Calculated properties

O vacancy with added H and OH near the interface of SiO2 on the polar faces of 4H-SiC, 0.9 Å into the amorphous SiO2 from interface 1, the Si face, (0001), of 4H-SiC against SiO2 by DFT-r2SCAN (remark: one site in one model; one charge is only metastable; a lower structure may be missing; the same calculation in HSE06 missed its lab check) => transition level above valence band of 4H-SiC (0/-1) 3.15 eV, transition level above valence band of 4H-SiC (0/-2) 3.15 eV, transition level above valence band of 4H-SiC (-1/-2) 3.14 eV